When the reaction SiF2CH3* → CH3* + SiF2* on Si-terminated MnP-type RhSi(011) (axes b < a < c) is calculated with r2SCAN+rVV10//rev-vdW-DF2 (remark: not checked against measurements), the reaction energy with each species adsorbed separately is -0.45 eV.
When AlClI3* → AlI3* + Cl* on the Al-terminated θ-CuAl2(001) surface is calculated with r2SCAN+rVV10//rev-vdW-DF2 (remark: this method puts whole depositions too far uphill; an adsorbate has partly split), the reaction energy with each species adsorbed separately is -0.11 eV.